First-principles data

SnPbTe2 in R3m, #160, Sb replacing Sn (SbSn), optimal growth conditions for forming the defect; r2SCAN+rVV10 with HSE06 band edges (remark: further charges may be stable); defect formation energy with E_F halfway between the VBM and CBM 0.43 eV
Ge2ON2 in Cmc21, substitutional Er on the Ge site, μ_i fixed by the host's decomposition phases; r2SCAN with HSE06 band edges (remark: further charges may be stable); defect formation energy with E_F halfway between the VBM and CBM 4.75 eV